{"compound": "GaAlN2", "space_group": "P3m1", "system": "-3.6% biaxial strain in the (0001) plane", "method": "PBE", "hole effective mass (harmonic mean over directions) [m0]": 0.691, "energy relative to the unstrained structure [meV per atom]": 42.17, "average in-plane stress (tensile positive) [GPa]": -17.60}
{"compound": "calcium barium titanium oxide CaBaTi2O6", "space_group": "P4mm, tetragonal", "method": "PBEsol", "remark": "doubtful", "hole effective mass (harmonic mean over directions) [m0]": 1.380}
{"compound": "H2CdSiO4", "space_group": "Pm, monoclinic", "method": "LDA", "hole effective mass (harmonic mean over directions) [m0]": 1.208}
{"compound": "GeSiO4", "space_group": "Imm2, orthorhombic", "method": "GLLB-SC", "remark": "doubtful", "hole effective mass (harmonic mean over directions) [m0]": 2.593}
{"compound": "nitratine (NaNO3)", "space_group": "R-3c, rhombohedral", "method": "PBE", "remark": "doubtful", "hole effective mass (harmonic mean over directions) [m0]": 7.067}
{"compound": "PbZrO2Se", "space_group": "P4/mmm, tetragonal", "method": "PBEsol", "hole effective mass (harmonic mean over directions) [m0]": 0.177}
{"compound": "ZnTe", "space_group": "F-43m", "system": "+1.2% biaxial strain in the (001) plane", "method": "PBEsol+D3", "hole effective mass (harmonic mean over directions) [m0]": 0.153, "expt.": "unstrained ZnTe (F-43m): hole mass 0.65 m_e (298 K)"}
{"compound": "TiGe2O6", "space_group": "C2, monoclinic", "system": "-1.5% uniaxial deformation along [001]", "method": "optB88-vdW", "remark": "doubtful", "hole effective mass (harmonic mean over directions) [m0]": 3.663}
{"compound": "α-Si3N4", "system": "+1.6% uniaxial deformation along [11-20]", "method": "GFN1-xTB (tight binding)", "remark": "doubtful", "hole effective mass (harmonic mean over directions) [m0]": 2.350}
{"compound": "Rb5SeCl3", "space_group": "P-62m, hexagonal", "method": "LDA", "remark": "doubtful", "hole effective mass (harmonic mean over directions) [m0]": 1.526}
{"compound": "Zn3SSeTe", "space_group": "P3m1, trigonal", "method": "PBE", "hole effective mass (harmonic mean over directions) [m0]": 0.207}
{"compound": "zirconium tin sulfide ZrSnS4", "system": "two-dimensional crystal, +1% in-plane biaxial strain", "method": "PBE", "hole effective mass (harmonic mean over directions) [m0]": 0.356, "energy relative to the unstrained structure [meV per atom]": 1.873, "mean in-plane 2D stress (positive = tensile) [N/m]": 0.762}
{"compound": "SnSiO4", "space_group": "P2_1, monoclinic", "method": "r2SCAN", "remark": "doubtful", "hole effective mass (harmonic mean over directions) [m0]": 4.870}
{"compound": "lithium aluminum sulfide LiAlS2", "space_group": "P3m1, trigonal", "method": "PBEsol", "remark": "doubtful", "hole effective mass (harmonic mean over directions) [m0]": 0.927}
{"compound": "barium strontium hafnium oxide BaSrHf2O6", "space_group": "P4/mmm, tetragonal", "system": "at p = 9 GPa", "method": "r2SCAN", "remark": "doubtful", "hole effective mass (harmonic mean over directions) [m0]": 1.219}
{"compound": "AlGaO3", "space_group": "R32", "method": "PBEsol", "remark": "doubtful", "hole effective mass (harmonic mean over directions) [m0]": 1.481}